crystal & symmetry & case & theory & remark & result & experimental value \\
\hline
Cd3SbBr3 & Pm-3m & -3.6% biaxial strain in the (111) plane & GGA-PBEsol & - & reflectance at 589 nm 28.78 %; n at 589 nm 2.886; k at 589 nm 1.053; n at 193 nm 1.426; k at 193 nm 1.352 & - \\
18R-zinc sulfide & - & - & B1WC & - & reflectance at 589 nm 17.62 %; n at 589 nm 2.447; n at 193 nm 3.207; k at 193 nm 1.145 & ZnS (phase not stated): refractive index 2.356 (298 K) \\
monoclinic Sn4PbHgSe6 & C2/m, #12 & - & MS-B86bl & - & reflectance at 589 nm 57.91 %; n at 589 nm 4.814; k at 589 nm 3.456; n at 193 nm 0.986; k at 193 nm 1.442 & - \\
monoclinic Pd4Ag5 & C2/m, #12 & - & SCAN & - & reflectance at 589 nm 58.78 %; n at 589 nm 2.419; k at 589 nm 3.433; n at 193 nm 0.983; k at 193 nm 1.344 & - \\
Ta2VWC3 & Cm & - & r²SCAN & - & reflectance at 589 nm 52.10 %; n at 589 nm 3.596; n at 193 nm 2.060 & - \\
orthorhombic Ga3Al3N5P & Pmm2, #25 & -1% uniaxial deformation along [010] & r²SCAN & - & reflectance at 589 nm 17.48 %; n at 589 nm 2.433; k at 589 nm 0.090; n at 193 nm 2.705; k at 193 nm 1.754 & - \\
trigonal NiAuAl4 & P3m1, #156 & at the lattice parameters of NiCuAl4 & GGA-PBEsol & - & reflectance at 589 nm 69.64 %; n at 589 nm 2.581; k at 589 nm 4.602; n at 193 nm 0.782; k at 193 nm 2.148 & - \\
tetragonal HfZrCN & P4mm, #99 & - & SCAN & - & reflectance at 589 nm 43.42 %; n at 589 nm 1.482; k at 589 nm 2.078; n at 193 nm 2.267; k at 193 nm 1.808 & - \\
Zr2NbB4 & Immm & on the lattice of Ti2NbB4 & r²SCAN & - & reflectance at 589 nm 53.31 %; n at 589 nm 3.534; k at 589 nm 3.118; n at 193 nm 2.082; k at 193 nm 2.206 & - \\
trigonal CsFeO6I & P312, #149 & under an applied pressure of 5 GPa & r²SCAN & doubtful: two programs disagree under PBEsol & reflectance at 589 nm 15.99 %; k at 193 nm 0.729 & - \\
rhombohedral TaS2 (tantalum disulfide) & R-3m, #166 & under an applied pressure of 4 GPa & r²SCAN+D3(BJ) & - & reflectance at 589 nm 41.70 %; n at 589 nm 1.689; k at 589 nm 2.087; n at 193 nm 2.756; k at 193 nm 1.969 & - \\
monoclinic AuF3 (gold(III) fluoride) & C2/m, #12 & at the lattice parameters of CuF3 & rev-vdW-DF2 & doubtful: the result may have an error that comes from the set-up or the analysis & reflectance at 589 nm 9.734 %; n at 589 nm 1.619; k at 589 nm 0.561 & - \\
trigonal TlGeP & P3m1, #156 & - & OFR2 & - & reflectance at 589 nm 42.00 %; n at 589 nm 3.584; k at 589 nm 1.925; n at 193 nm 0.969; k at 193 nm 2.310 & - \\
trigonal GaAl2N2As & P3m1, #156 & - & r²SCAN & - & reflectance at 589 nm 14.83 %; n at 589 nm 2.232; k at 589 nm 0.190; n at 193 nm 2.206; k at 193 nm 2.048 & - \\
cubic NbCo2Ag & Fm-3m, #225 & - & DFT-LDA & - & reflectance at 589 nm 53.80 %; n at 589 nm 3.754; k at 589 nm 3.147; n at 193 nm 1.132; k at 193 nm 1.650 & - \\
graphite (carbon) & P63/mmc, #194 & - & r²SCAN+rVV10 & - & reflectance at 589 nm 27.10 %; n at 589 nm 2.501; k at 589 nm 1.210; n at 193 nm 0.819; k at 193 nm 0.626 & refractive index 2.52 (graphite, at 550 nm, ellipsometry) \\
tetragonal ZrHf2Al4 & I4/mmm, #139 & - & r²SCAN & - & reflectance at 589 nm 49.95 %; n at 589 nm 3.330; k at 589 nm 2.804; n at 193 nm 1.605; k at 193 nm 2.612 & - \\
tetragonal HfV2WO10 & P4, #75 & under an applied pressure of 10 GPa & GGA-PBEsol & doubtful: two programs disagree under PBEsol & reflectance at 589 nm 24.60 %; k at 193 nm 1.670 & - \\
trigonal SrPbMgH6 & P3m1, #156 & - & HSE06+BSE & - & reflectance at 589 nm 25.82 %; n at 589 nm 3.066 & - \\
tetragonal CsZn4N2As & P4/mmm, #123 & - & optPBE-vdW & - & reflectance at 589 nm 35.25 %; n at 589 nm 3.647; k at 589 nm 0.968; n at 193 nm 1.333; k at 193 nm 1.561 & - \\
TiB2 & P6/mmm & on the lattice of InB2 & MGGAC & - & reflectance at 589 nm 51.39 %; n at 589 nm 2.854; k at 589 nm 2.938; n at 193 nm 1.499; k at 193 nm 2.298 & - \\
BeHg3SeTe3 & Amm2 & at 2 GPa & GGA-PBEsol & - & reflectance at 589 nm 38.29 %; n at 589 nm 3.546; k at 589 nm 1.523; n at 193 nm 1.497; k at 193 nm 2.233 & - \\
Ti3Fe4Ga & P4/mmm & - & TM & - & reflectance at 589 nm 58.73 %; n at 589 nm 5.206; k at 589 nm 3.456; n at 193 nm 1.058; k at 193 nm 2.308 & - \\
Tl2GeClBr3 & Immm & - & HSE & - & reflectance at 589 nm 24.88 %; n at 589 nm 2.950; k at 193 nm 1.683 & - \\